{"compound": "WSiO4", "space_group": "I-4m2, no. 119", "method": "GGA-PBE", "remark": "doubtful", "hole mass (harmonic mean over directions) [m_e]": 2.348}
{"compound": "magnesium orthostannate (Mg2SnO4)", "space_group": "Pbam, no. 55", "method": "RPBE", "hole mass (harmonic mean over directions) [m_e]": 1.681}
{"compound": "MgZnSn2O6", "space_group": "R3", "system": "+1.2% biaxial strain in the (0001) plane", "method": "PBE+D3", "hole mass (harmonic mean over directions) [m_e]": 2.132, "energy relative to the unstrained cell [meV/atom]": 3.394, "mean in-plane stress, positive in tension [GPa]": 3.830}
{"compound": "ordered LiTa0.5Nb0.5O3", "space_group": "R3, no. 146", "system": "+3% strain applied along the [1-100] axis", "method": "GGA-PBE", "remark": "doubtful", "hole mass (harmonic mean over directions) [m_e]": 1.998}
{"compound": "InYSc4N6", "space_group": "Pm, no. 6", "method": "r²SCAN", "hole mass (harmonic mean over directions) [m_e]": 0.458}
{"compound": "V2InLaO8", "space_group": "I-4m2, no. 119", "method": "r²SCAN", "remark": "doubtful", "hole mass (harmonic mean over directions) [m_e]": 1.721}
{"compound": "Pb3STe2", "space_group": "I4/mmm, no. 139", "method": "r²SCAN", "hole mass (harmonic mean over directions) [m_e]": 0.149}
{"compound": "TiHfY2O7", "space_group": "Cm, no. 8", "system": "-1% (010) biaxial strain", "method": "GGA-PBE", "hole mass (harmonic mean over directions) [m_e]": 1.526, "energy relative to the unstrained cell [meV/atom]": 1.633, "mean in-plane stress, positive in tension [GPa]": -1.602}